First-principles data

interstitial hydrogen in low-density amorphous InGaZnO₄ (4.75 g/cm³), 168-atom model no. 2 by r2SCAN + transition-state theory (remark: a learned potential made the glass; not checked against measurements) => D(H⁺)/D(D⁺) at 100 °C 3.6, D(H⁺)/D(D⁺) at 200 °C 2.8
H at an interstitial site in amorphous Ga-Zn oxide (Ga:Zn = 1:1 at. ratio), 162-atom model no. 2 by r2SCAN + transition-state theory (remark: a learned potential made the glass; not checked against measurements) => D(H⁺)/D(D⁺) at 100 °C 2.3